First-principles data

Crystal, Space group, System, Functional, Frequency below which heat is carried (50%) [cm-1], Frequency below which heat is carried (90%) [cm-1]
indium(III) arsenide (InAs), -, for T = 300 K, r2SCAN+rVV10, 36, 71
trigonal BiNiIO6, "P-31c, trigonal", for T = 300 K, r²SCAN, 57, 251
La3GaOS5, Pnma, at 600 K, r²SCAN, 45, 136
BeGeAs2, I-42d, at 600 K, r²SCAN, 57, 132